Calculated properties

r²SCAN+rVV10 shifted to the HSE06 gap run on orthorhombic CsK2TeCl (space group No. 63) finished: long-wavelength refractive index = 1.79, ε_∞ = 3.20, index of refraction at 589 nm = 1.88, Δn (long-wavelength limit) = 0.031, Δn at 589 nm = 0.039, direct-transition absorption onset at α = 1 × 10⁴ cm⁻¹ = 2.92 eV